Relaxed structures from a DFT study of interstitial H near the interface of Al2SiO5 on GaN(0001)

They can include metastable forms and reference structures, such as a clean host or a free molecule. Learned potentials proposed many of the starting structures, and made any amorphous part.

A periodic cell (Al30Ga75H5N75O76Si15, charge -1), relaxed in r2SCAN:
276
Lattice="11.4785 0 0 -0.4415 11.47 0 0.5053 -0.5656 23.5528" pbc="T T T"
N 3.57 0.917 0.024
N 7.217 8.6 0.033
N 0.982 10.134 0.033
N 0.451 1.66 0.056
N 2.674 3.96 0.072
N 8.05 5.548 0.082
N 10.268 7.843 0.062
N 9.364 10.865 0.073
Ga 8.437 0.712 0.503
Ga 5.367 1.484 0.499
Ga 7.546 3.726 0.547
Ga 3.623 7.525 0.528
Ga 10.664 3.004 0.635
Ga 4.487 4.509 0.576
Ga 1.392 5.288 0.616
Ga 9.861 5.994 0.595
Ga 6.674 6.823 0.619
Ga 0.572 8.327 0.65
Ga 5.829 9.826 0.555
Ga 2.807 10.546 0.583
Ga 2.228 2.189 0.681
Ga 8.917 9.073 0.714
Ga -0.347 11.374 0.712
N 8.455 0.681 2.48
N 5.383 1.441 2.478
N 7.58 3.736 2.513
N 4.495 4.496 2.545
N 3.603 7.558 2.524
N 5.831 9.877 2.521
N 2.747 10.615 2.546
N 2.281 2.189 2.604
N 10.674 2.977 2.582
N 1.413 5.292 2.569
N 9.811 6.036 2.556
N 6.706 6.809 2.575
N 0.55 8.331 2.58
N 8.931 9.097 2.63
N -0.359 11.375 2.627
Ga 6.7 0.181 3.171
Ga 3.632 0.922 3.195
Ga 0.515 1.7 3.24
Ga 8.895 2.464 3.169
Ga 5.816 3.226 3.163
Ga 2.736 3.996 3.189
Ga 11.128 4.765 3.204
Ga 8.031 5.524 3.172
Ga 4.93 6.285 3.169
Ga 1.873 7.059 3.225
Ga 10.26 7.813 3.22
Ga 7.141 8.592 3.201
Ga 4.067 9.336 3.175
Ga 0.994 10.114 3.229
Ga 9.337 10.894 3.221
N 6.709 0.181 5.13
N 8.911 2.462 5.122
N 5.82 3.232 5.12
N 2.735 3.992 5.143
N 11.133 4.76 5.146
N 8.035 5.526 5.127
N 4.934 6.292 5.126
N 7.145 8.598 5.149
N 4.064 9.351 5.139
N 3.624 0.934 5.152
N 0.532 1.698 5.182
N 1.861 7.065 5.168
N 10.258 7.832 5.163
N 0.982 10.125 5.173
N 9.355 10.894 5.163
Ga 11.566 -0.086 5.822
Ga 8.47 0.69 5.796
Ga 5.387 1.456 5.784
Ga 2.303 2.215 5.808
Ga 10.677 2.977 5.777
Ga 7.587 3.739 5.763
Ga 4.499 4.514 5.777
Ga 1.422 5.273 5.785
Ga 9.805 6.038 5.766
Ga 6.697 6.803 5.761
Ga 3.633 7.569 5.801
Ga 0.547 8.345 5.817
Ga 8.914 9.101 5.789
Ga 5.82 9.867 5.798
Ga 2.749 10.621 5.818
N 8.483 0.688 7.742
N 5.386 1.465 7.73
N 10.689 2.976 7.718
N 7.592 3.736 7.71
N 4.493 4.522 7.729
N 1.427 5.28 7.723
N 9.817 6.043 7.699
N 6.694 6.807 7.702
N 3.635 7.569 7.746
N 8.921 9.102 7.734
N 11.564 -0.087 7.78
N 2.303 2.219 7.772
N 0.562 8.368 7.762
N 5.819 9.871 7.751
N 2.746 10.625 7.778
Ga 11.142 4.763 8.339
Ga 8.034 5.543 8.305
Ga 10.266 7.83 8.347
Ga 6.71 0.192 8.373
Ga 3.639 0.937 8.404
Ga 0.521 1.706 8.388
Ga 8.931 2.478 8.369
Ga 5.815 3.258 8.369
Ga 2.739 4.023 8.406
Ga 4.947 6.293 8.414
Ga 1.871 7.059 8.387
Ga 7.153 8.577 8.373
Ga 4.061 9.333 8.439
Ga 9.346 10.873 8.418
Ga 0.988 10.148 8.463
N 8.047 5.559 10.213
N 6.708 0.214 10.311
N 0.516 1.705 10.343
N 8.951 2.49 10.319
N 5.805 3.282 10.312
N 11.152 4.757 10.264
N 1.863 7.056 10.31
N 10.3 7.824 10.269
N 7.155 8.569 10.302
N 3.648 0.943 10.36
N 2.721 4.037 10.377
N 4.946 6.286 10.366
N 4.057 9.309 10.393
N 9.32 10.871 10.386
N 0.988 10.191 10.47
Ga 7.603 3.806 10.846
Ga 9.814 6.046 10.821
Ga 5.409 1.484 10.947
Ga 2.296 2.225 10.886
Ga 0.563 8.341 10.925
Ga 5.847 9.86 10.928
Ga 11.495 -0.048 11.037
Ga 8.456 0.719 10.964
Ga 10.705 3.021 10.971
Ga 4.491 4.543 11.048
Ga 1.374 5.314 11.002
Ga 6.726 6.792 10.975
Ga 8.92 9.029 11.006
Ga 3.608 7.519 11.097
Ga 2.821 10.629 11.107
H 9.122 8.733 12.482
O 9.756 5.663 12.603
O 7.628 3.774 12.677
O 6.885 6.416 12.734
O 0.95 8.294 12.731
O 6.017 10.079 12.675
O 8.38 1.05 12.833
O 5.501 1.839 12.811
O 2.305 2.077 12.752
O 11.169 3.144 12.832
O 3.438 7.015 12.834
O 11.138 0.383 12.891
O 4.165 4.213 12.918
O 1.01 5.49 12.877
O 3.394 10.709 12.861
Al 7.17 2.243 13.42
Al 0.665 1.791 13.5
Al 3.931 2.346 13.584
Al 10.956 4.788 13.58
Al 8.224 5.348 13.554
Al 2.049 6.639 13.764
Al 9.574 0.186 13.89
O 8.231 10.113 14.009
Si 6.562 9.953 14.149
Si 0.642 8.986 14.154
Si 4.168 4.892 14.447
O 1.442 10.363 14.395
Si 2.971 10.949 14.38
Al 6.609 6.855 14.501
O 10.613 9.136 14.523
O 9.39 4.304 14.596
O 8.465 7.084 14.561
O 3.587 1.047 14.76
H 7.18 5.197 14.803
O 6.26 8.538 14.822
O 5.141 5.997 14.946
Al 8.977 8.695 14.872
O 6.526 -0.335 15.126
O 7.276 2.435 15.097
O 4.187 3.345 15.117
O 2.708 5.396 15.067
O 1.287 7.711 15.052
O 0.866 1.735 15.17
O 11.289 5.441 15.415
O 9.798 0.782 15.469
O 3.606 10.331 15.816
Si 9.858 4.786 16.051
Al 0.34 6.875 16.353
O 8.725 9.312 16.444
Al 1.102 0.924 16.617
Al 3.798 2.269 16.574
Si 6.76 2.441 16.569
Al 5.246 11.03 16.63
O 5.429 1.466 16.796
O 10.097 3.393 16.939
O 0.778 10.64 16.877
Al 9.541 1.396 17.006
Al 2.692 4.952 16.962
O 9.377 5.989 16.974
O 1.595 3.549 17.071
O 6.593 3.876 17.228
O 2.75 1.005 17.298
O 11.16 8.153 17.325
Al 2.677 10.657 17.366
O 7.84 1.625 17.547
O 1.503 6.218 17.465
O 3.966 3.779 17.674
O 3.883 6.575 17.706
O 6.651 6.773 17.732
Si 8.167 9.689 17.847
O 6.544 10.097 17.753
O 11.299 1.4 17.945
Al 11.628 3.271 17.88
Si 0.391 9.433 17.917
O 2.029 9.058 18.142
Al 8.343 6.686 18.246
O 4.233 10.785 18.193
O 9.347 -0.288 18.293
Si 5.28 6.865 18.532
Al 2.458 7.342 18.474
Al 5.49 4.028 18.566
O 8.406 8.41 18.825
Al 5.444 10.039 19.21
O 11.236 10.154 19.184
Al 10.745 0.11 19.275
O 4.92 8.278 19.298
Al 7.524 1.705 19.386
O 11.259 4.13 19.355
O 8.74 5.343 19.402
O 9.121 2.567 19.527
O 5.342 5.532 19.548
O 6.169 2.784 19.631
Si 9.66 4.122 19.781
O 7.068 0.053 19.945
O 2.048 6.993 20.072
O 10.655 0.883 20.918
O 5.348 10.002 21.078
O 1.717 -0.374 21.289
O 1.386 2.556 21.286
O 2.303 4.717 21.277
O 9.379 7.312 21.305
O 6.346 7.464 21.327
O 8.029 9.853 21.341
O 7.612 1.911 21.36
O 4.574 2.587 21.41
O 10.023 3.819 21.396
O 2.924 9.064 21.356
Si 6.205 2.901 21.507
Al 0.413 4.225 21.499
O 6.676 4.439 21.5
Al 5.654 5.844 21.49
O 0.262 6.023 21.47
Si 2.4 6.341 21.494
O 4.036 6.661 21.5
Al 4.593 8.418 21.505
O 0.22 8.649 21.453
Si 6.741 10.8 21.472
Al 9.39 2.118 21.55
Al 7.912 8.131 21.681
Al 0.806 0.986 21.759
Al 3.016 3.196 21.779
Si 1.508 9.592 21.808
Si 10.862 7.318 21.858
H 4.031 0.355 22.556
H 8.517 4.987 22.615
H 9.87 10.224 22.607
N 7.158 -0.355 23.253
N 9.438 1.916 23.441
N 6.287 2.678 23.419
N 2.298 6.514 23.362
N 11.676 4.162 23.488
N 5.458 5.705 23.52
N 4.614 8.726 23.482

A periodic cell (Al30Ga75H5N75O76Si15, charge -1), relaxed in r2SCAN:
276
Lattice="11.4785 0 0 -0.4415 11.47 0 0.5053 -0.5656 23.5528" pbc="T T T"
N 3.574 0.917 0.038
N 0.454 1.662 0.054
N 2.694 3.956 0.08
N 8.072 5.553 0.076
N 10.28 7.846 0.073
N 0.985 10.129 0.054
N 9.369 10.875 0.07
Ga 8.437 0.729 0.474
Ga 5.372 1.496 0.499
Ga 7.558 3.73 0.533
Ga 3.636 7.521 0.535
Ga 5.846 9.828 0.54
Ga 10.669 2.996 0.639
Ga 4.51 4.509 0.572
Ga 1.42 5.29 0.632
Ga 9.869 6.005 0.616
Ga 6.693 6.837 0.597
Ga 2.814 10.545 0.591
Ga 2.229 2.188 0.683
Ga 0.584 8.325 0.664
Ga 8.915 9.08 0.7
Ga -0.342 11.38 0.714
N 8.466 0.69 2.474
N 5.391 1.445 2.488
N 7.595 3.741 2.514
N 3.616 7.557 2.54
N 5.847 9.878 2.523
N 2.288 2.191 2.616
N 10.685 2.979 2.595
N 4.508 4.497 2.555
N 1.427 5.291 2.589
N 9.824 6.039 2.577
N 6.723 6.812 2.571
N 0.561 8.33 2.6
N 8.942 9.1 2.628
N 2.757 10.615 2.56
N -0.349 11.378 2.638
Ga 6.713 0.184 3.164
Ga 3.642 0.924 3.198
Ga 8.905 2.468 3.171
Ga 5.833 3.228 3.162
Ga 2.752 3.995 3.197
Ga 11.14 4.765 3.216
Ga 8.041 5.526 3.178
Ga 4.95 6.287 3.168
Ga 1.885 7.06 3.237
Ga 10.268 7.819 3.23
Ga 7.154 8.593 3.201
Ga 4.083 9.338 3.174
Ga 1.003 10.115 3.237
Ga 9.344 10.899 3.217
Ga 0.524 1.702 3.251
N 6.726 0.184 5.134
N 8.926 2.466 5.135
N 5.84 3.232 5.129
N 8.05 5.526 5.145
N 4.954 6.292 5.136
N 4.079 9.354 5.147
N 3.637 0.934 5.163
N 0.542 1.7 5.203
N 2.748 3.991 5.162
N 11.145 4.762 5.169
N 1.872 7.065 5.186
N 10.269 7.832 5.184
N 7.162 8.595 5.161
N 0.993 10.124 5.19
N 9.367 10.894 5.171
Ga 11.576 -0.087 5.833
Ga 8.487 0.694 5.8
Ga 5.401 1.457 5.786
Ga 2.318 2.21 5.818
Ga 10.687 2.98 5.796
Ga 7.603 3.739 5.777
Ga 4.519 4.512 5.777
Ga 1.435 5.274 5.799
Ga 9.817 6.04 5.787
Ga 6.715 6.801 5.775
Ga 3.65 7.569 5.798
Ga 0.557 8.344 5.832
Ga 8.929 9.105 5.801
Ga 5.837 9.871 5.794
Ga 2.762 10.621 5.823
N 5.399 1.467 7.739
N 7.61 3.734 7.735
N 4.517 4.515 7.734
N 1.441 5.283 7.749
N 9.831 6.045 7.737
N 6.715 6.799 7.731
N 3.652 7.568 7.747
N 11.577 -0.09 7.801
N 8.508 0.696 7.753
N 2.32 2.207 7.793
N 10.699 2.983 7.752
N 0.57 8.363 7.79
N 8.94 9.105 7.758
N 5.841 9.877 7.752
N 2.759 10.621 7.792
Ga 8.054 5.53 8.339
Ga 6.734 0.205 8.371
Ga 3.663 0.925 8.427
Ga 0.533 1.704 8.398
Ga 8.939 2.476 8.407
Ga 5.835 3.252 8.388
Ga 2.763 4.016 8.394
Ga 11.157 4.767 8.368
Ga 4.952 6.288 8.411
Ga 1.894 7.067 8.399
Ga 10.275 7.833 8.381
Ga 7.167 8.583 8.371
Ga 4.085 9.332 8.428
Ga 9.358 10.881 8.442
Ga 1.001 10.143 8.48
N 6.742 0.233 10.298
N 5.828 3.273 10.338
N 11.175 4.768 10.321
N 8.072 5.534 10.273
N 1.898 7.072 10.335
N 10.302 7.824 10.325
N 7.164 8.568 10.31
N 3.677 0.92 10.402
N 0.522 1.706 10.361
N 8.955 2.49 10.374
N 2.755 4.026 10.359
N 4.944 6.274 10.37
N 4.095 9.304 10.377
N 9.332 10.878 10.418
N 0.999 10.176 10.497
Ga 2.316 2.217 10.868
Ga 7.603 3.778 10.935
Ga 9.832 6.045 10.87
Ga 6.723 6.784 10.911
Ga 5.864 9.886 10.906
Ga 8.461 0.715 11.049
Ga 5.45 1.475 10.997
Ga 10.711 3.015 10.987
Ga 1.444 5.314 10.971
Ga 0.581 8.333 10.967
Ga 8.918 9.045 11.03
Ga 11.513 -0.05 11.058
Ga 4.513 4.521 11.057
Ga 3.644 7.54 11.124
Ga 2.841 10.592 11.124
H 9.028 8.81 12.534
O 6.162 10.309 12.608
O 2.276 2.135 12.715
O 9.787 5.692 12.722
O 6.816 6.412 12.704
O 5.548 1.814 12.85
O 7.608 3.81 12.789
O 0.882 8.181 12.79
O 11.164 0.389 12.917
O 8.44 1.062 12.924
O 11.114 3.184 12.886
O 4.188 4.179 12.915
O 1.19 5.482 12.869
O 3.538 7.114 12.9
O 3.358 10.323 12.872
Al 0.684 1.832 13.499
Al 11.151 4.86 13.493
Al 8.181 5.469 13.523
Al 3.909 2.259 13.594
Al 7.196 2.27 13.647
Al 2.125 6.709 13.816
Al 9.636 0.133 13.959
Si 6.469 10.094 14.138
Si 0.514 8.865 14.216
O 8.156 10.129 14.208
Al 6.325 7.059 14.322
Si 2.891 10.772 14.342
O 1.318 10.255 14.374
O 3.512 0.862 14.535
Si 4.214 4.785 14.457
O 8.111 7.078 14.627
O 10.462 8.962 14.556
O 5.925 8.676 14.662
H 6.069 2.921 14.941
O 8.671 4.556 14.935
O 5.499 5.623 14.866
Al 8.823 8.642 15.008
O 6.425 -0.233 15.139
O 3.876 3.284 15.109
O 2.909 5.58 15.102
O 1.122 7.597 15.119
O 0.882 1.873 15.166
O 7.99 2.064 15.273
O 11.156 5.299 15.261
O 10.193 0.532 15.596
O 3.522 10.26 15.817
Si 9.74 4.807 16.034
Si 6.683 2.429 16.339
Al 0.755 0.729 16.427
Al 9.244 1.679 16.503
Al 0.081 6.786 16.49
O 8.598 9.061 16.632
Al 5.571 -0.345 16.654
O 5.295 1.528 16.732
Al 3.488 2.42 16.722
O 10.104 3.355 16.753
O 0.67 10.508 16.796
O 1.779 3.562 17.039
Al 2.782 5.079 16.995
O 9.677 6.12 17.001
O 6.703 3.84 17.124
O 2.548 0.96 17.156
Al 2.573 10.687 17.326
O 1.456 6.216 17.428
O 7.744 1.543 17.515
O 11.12 8.129 17.519
Al 11.713 3.167 17.709
O 4.056 3.896 17.683
O 3.861 6.612 17.691
O 6.656 6.755 17.678
O 6.452 10.077 17.776
O 11.327 1.394 17.914
Si 0.358 9.446 17.995
Si 8.064 9.634 18.009
Al 8.36 6.712 18.25
O 2.002 9.092 18.181
O 4.13 10.847 18.193
Al 2.398 7.369 18.449
Al 5.634 4.058 18.491
Si 5.29 6.887 18.515
O 8.797 11.009 18.519
O 8.258 8.341 19.017
O 11.242 4.124 19.085
Al 10.689 0.197 19.195
Al 5.34 10.081 19.216
O 11.286 10.287 19.215
Al 7.528 1.669 19.302
O 8.752 5.287 19.284
O 4.906 8.288 19.28
O 9.117 2.547 19.505
O 5.396 5.552 19.515
O 6.228 2.822 19.608
Si 9.722 4.086 19.661
O 6.936 0.086 19.957
O 2.056 6.956 20.043
O 10.675 0.91 20.899
O 5.299 9.997 21.097
O 1.776 -0.369 21.337
O 1.409 2.564 21.311
O 10.131 3.824 21.286
O 2.313 4.716 21.311
O 9.392 7.284 21.312
O 6.336 7.473 21.33
O 7.991 9.893 21.34
O 7.633 1.904 21.357
O 4.606 2.596 21.39
O 2.905 8.992 21.384
Al 9.412 2.135 21.492
Si 6.242 2.907 21.457
O 6.702 4.452 21.5
Al 5.666 5.843 21.471
O 0.3 6.029 21.489
Si 2.401 6.347 21.488
O 4.042 6.642 21.492
Al 4.597 8.399 21.521
O 0.213 8.658 21.458
Si 6.691 10.822 21.464
Al 0.454 4.226 21.594
Al 7.92 8.155 21.585
Al 0.811 0.981 21.735
Al 3.049 3.194 21.779
Si 1.512 9.586 21.827
Si 10.873 7.315 21.868
H 4.029 0.352 22.57
H 8.551 5.001 22.608
H 9.883 10.238 22.603
N 7.145 -0.347 23.259
N 9.453 1.936 23.416
N 6.303 2.684 23.419
N 2.312 6.515 23.378
N 11.687 4.167 23.529
N 5.472 5.707 23.524
N 7.735 8.043 23.547
N 4.62 8.722 23.499

A periodic cell (Al30Ga75H5N75O76Si15, charge -1), relaxed in r2SCAN:
276
Lattice="11.4785 0 0 -0.4415 11.47 0 0.5053 -0.5656 23.5528" pbc="T T T"
N 3.588 0.931 0.025
N 7.243 8.617 0.019
N 0.998 10.143 0.04
N 0.468 1.674 0.05
N 2.699 3.971 0.085
N 8.081 5.563 0.065
N 10.29 7.859 0.058
N 9.384 10.885 0.065
Ga 8.459 0.741 0.479
Ga 5.385 1.502 0.493
Ga 7.575 3.742 0.534
Ga 3.644 7.543 0.526
Ga 5.854 9.841 0.545
Ga 10.687 3.012 0.638
Ga 4.513 4.522 0.575
Ga 1.423 5.306 0.629
Ga 9.879 6.018 0.602
Ga 6.701 6.84 0.607
Ga 2.825 10.559 0.582
Ga 2.242 2.198 0.681
Ga 0.591 8.34 0.655
Ga 8.936 9.092 0.705
Ga -0.329 11.39 0.707
N 8.467 0.697 2.466
N 5.392 1.452 2.475
N 7.595 3.748 2.505
N 4.508 4.504 2.547
N 3.615 7.568 2.527
N 5.845 9.887 2.518
N 2.757 10.624 2.548
N 2.29 2.197 2.607
N 10.687 2.986 2.585
N 1.427 5.301 2.579
N 9.823 6.047 2.561
N 6.721 6.818 2.569
N 0.561 8.339 2.586
N 8.944 9.108 2.625
N -0.347 11.385 2.626
Ga 6.712 0.193 3.159
Ga 3.641 0.93 3.192
Ga 0.526 1.707 3.243
Ga 8.906 2.475 3.163
Ga 5.83 3.235 3.156
Ga 2.749 4.001 3.189
Ga 11.14 4.774 3.206
Ga 8.042 5.533 3.17
Ga 4.944 6.295 3.163
Ga 1.885 7.069 3.227
Ga 10.271 7.825 3.221
Ga 7.153 8.601 3.193
Ga 4.079 9.345 3.17
Ga 1.003 10.123 3.229
Ga 9.347 10.907 3.211
N 6.711 0.187 5.122
N 8.914 2.468 5.119
N 5.823 3.235 5.117
N 2.737 3.992 5.147
N 11.137 4.763 5.15
N 8.038 5.529 5.128
N 4.936 6.294 5.125
N 7.147 8.6 5.145
N 4.063 9.354 5.138
N 3.623 0.935 5.152
N 0.533 1.7 5.187
N 1.864 7.066 5.17
N 10.262 7.836 5.166
N 0.983 10.127 5.176
N 9.357 10.899 5.157
Ga 11.566 -0.086 5.823
Ga 8.472 0.695 5.787
Ga 5.384 1.458 5.775
Ga 2.304 2.215 5.813
Ga 10.678 2.98 5.777
Ga 7.588 3.74 5.757
Ga 4.5 4.515 5.772
Ga 1.426 5.275 5.788
Ga 9.809 6.041 5.764
Ga 6.697 6.806 5.758
Ga 3.634 7.57 5.799
Ga 0.553 8.346 5.818
Ga 8.915 9.107 5.779
Ga 5.82 9.871 5.785
Ga 2.749 10.623 5.819
N 8.478 0.691 7.735
N 5.368 1.462 7.723
N 10.68 2.974 7.722
N 7.582 3.732 7.708
N 4.483 4.514 7.726
N 1.424 5.277 7.728
N 9.817 6.041 7.701
N 6.684 6.802 7.705
N 3.624 7.562 7.745
N 8.912 9.103 7.726
N 5.808 9.871 7.739
N 11.555 -0.095 7.784
N 2.293 2.21 7.781
N 0.562 8.36 7.766
N 2.736 10.618 7.783
Ga 6.7 0.197 8.35
Ga 11.143 4.758 8.342
Ga 8.033 5.537 8.289
Ga 10.261 7.836 8.334
Ga 3.626 0.925 8.415
Ga 0.508 1.698 8.392
Ga 8.922 2.477 8.37
Ga 5.802 3.25 8.36
Ga 2.729 4.014 8.412
Ga 4.927 6.283 8.407
Ga 1.866 7.05 8.406
Ga 7.142 8.583 8.351
Ga 4.052 9.324 8.433
Ga 9.334 10.873 8.416
Ga 0.977 10.137 8.472
N 8.047 5.55 10.206
N 6.689 0.221 10.276
N 0.484 1.692 10.347
N 8.927 2.491 10.328
N 5.785 3.264 10.306
N 11.15 4.749 10.271
N 1.855 7.038 10.337
N 10.286 7.838 10.254
N 7.131 8.57 10.287
N 3.623 0.915 10.383
N 2.705 4.017 10.381
N 4.916 6.261 10.368
N 4.047 9.286 10.386
N 9.29 10.866 10.387
N 0.964 10.17 10.482
Ga 7.574 3.797 10.83
Ga 9.828 6.056 10.784
Ga 5.386 1.467 10.95
Ga 2.265 2.207 10.891
Ga 6.702 6.782 10.88
Ga 5.825 9.871 10.899
Ga 11.469 -0.063 11.043
Ga 8.423 0.716 10.964
Ga 10.684 3.018 10.983
Ga 1.37 5.292 11.046
Ga 0.548 8.322 10.953
Ga 8.899 9.023 10.991
Ga 4.469 4.508 11.056
Ga 3.593 7.506 11.132
Ga 2.797 10.588 11.121
H 9.051 8.709 12.475
O 9.805 5.794 12.59
O 6.036 10.272 12.616
O 2.224 2.075 12.747
O 7.53 3.846 12.677
O 6.862 6.441 12.669
O 8.327 1.068 12.838
O 5.454 1.813 12.813
O 11.093 3.148 12.845
O 0.889 8.19 12.756
O 11.07 0.357 12.891
O 4.14 4.145 12.926
O 1.062 5.414 12.928
O 3.476 7.015 12.892
O 3.321 10.44 12.879
Al 7.114 2.273 13.42
Al 8.251 5.44 13.409
Al 0.588 1.786 13.499
Al 3.852 2.238 13.613
Al 10.933 4.801 13.645
Al 2.074 6.588 13.834
Al 9.498 0.152 13.881
O 8.155 10.049 14.047
Si 6.472 10.041 14.113
Si 0.545 8.815 14.206
Al 6.39 7.004 14.306
O 1.33 10.211 14.419
Si 2.865 10.793 14.373
O 9.258 4.415 14.482
Si 4.267 4.757 14.458
O 10.491 8.898 14.535
O 3.445 0.891 14.644
O 8.166 6.947 14.644
O 5.987 8.611 14.668
O 5.566 5.575 14.833
Al 8.847 8.583 14.907
O 6.482 -0.288 15.142
O 7.15 2.504 15.091
O 2.951 5.503 15.125
O 1.171 7.564 15.109
O 0.752 1.689 15.172
O 4.091 3.247 15.154
O 11.221 5.294 15.402
O 9.678 0.744 15.453
O 3.558 10.275 15.834
Si 9.529 4.82 16.065
H 8.137 4.736 16.502
Al 11.543 6.74 16.495
O 8.598 9.151 16.482
Al 5.617 -0.386 16.637
Al 1.044 0.817 16.572
Si 6.619 2.45 16.568
O 5.285 1.49 16.799
Al 3.58 2.419 16.764
O 10.096 3.353 16.786
Al 9.498 1.578 16.897
O 1.778 3.496 16.881
O 0.78 10.572 16.86
Al 2.752 5.049 16.978
O 9.775 6.249 16.989
O 6.384 3.867 17.22
O 2.67 0.985 17.309
Al 2.663 10.655 17.383
O 7.777 1.669 17.506
O 1.478 6.191 17.462
O 11.217 8.173 17.484
Al 11.697 3.295 17.584
O 3.906 6.625 17.696
O 6.71 6.792 17.742
O 11.276 1.409 17.837
O 6.516 10.123 17.757
O 3.901 3.867 17.851
Si 8.136 9.69 17.883
Si 0.428 9.463 18.009
Al 8.452 6.746 18.203
O 2.066 9.098 18.23
O 4.212 10.824 18.21
O 9.321 -0.324 18.306
Al 2.422 7.35 18.449
Si 5.325 6.905 18.53
Al 5.468 4.061 18.652
O 8.398 8.435 18.896
O 11.316 4.111 19.078
Al 10.723 0.192 19.212
Al 5.433 10.074 19.213
O 11.3 10.29 19.222
O 8.828 5.314 19.265
O 4.96 8.308 19.305
Al 7.551 1.729 19.36
O 9.167 2.55 19.453
Si 9.78 4.101 19.622
O 5.367 5.591 19.572
O 6.207 2.814 19.655
O 7.066 0.097 19.957
O 2.085 6.984 20.06
O 10.69 0.919 20.892
O 5.353 10.033 21.084
O 1.779 -0.352 21.322
O 7.676 1.968 21.348
O 1.423 2.579 21.309
O 10.159 3.827 21.257
O 2.336 4.736 21.311
O 9.402 7.306 21.299
O 6.362 7.496 21.342
O 8.043 9.882 21.345
O 4.614 2.627 21.414
O 0.239 8.666 21.446
O 2.938 9.05 21.37
Al 9.449 2.16 21.507
Si 6.254 2.932 21.503
O 6.708 4.478 21.506
Al 5.677 5.874 21.498
O 0.3 6.037 21.471
Si 2.426 6.365 21.495
O 4.059 6.683 21.52
Al 4.619 8.436 21.502
Si 6.753 10.824 21.468
Al 0.474 4.243 21.577
Al 7.94 8.155 21.647
Al 0.831 0.999 21.739
Al 3.054 3.212 21.79
Si 1.531 9.604 21.815
Si 10.886 7.328 21.852
H 4.041 0.363 22.557
H 8.548 5.012 22.597
H 9.894 10.244 22.599
N 7.177 -0.33 23.25
N 9.473 1.949 23.416
N 6.317 2.695 23.416
N 2.318 6.53 23.374
N 11.697 4.181 23.514
N 5.481 5.72 23.528
N 4.636 8.744 23.486
